First-principles data

With DFT-HSE06, we obtain for H in an interstitial position adjacent to Al-site Zr in α-Al2O3 (charge -1, spin 1/2, about C1 symmetry, nucleus: O with 4 Al at 1.85 to 1.99 Å, 3.21 Å from the atom with the most spin) an oxygen-17 hyperfine interaction tensor eigenvalue closest to zero of -6.18 MHz, a principal component of A(¹⁷O) with the second-largest magnitude of -6.25 MHz, a largest-magnitude principal value of the ¹⁷O hyperfine tensor of -8.97 MHz and an A_iso^core(¹⁷O) of 0.37 MHz.